{"compound": "structure no. 58869f of silicon in the +1 charge state, with addition of 2 carbon and 1 hydrogen and removal of 2 silicon atom(s)", "method": "PBEsol", "net change in energy since the start [eV]": -1.99}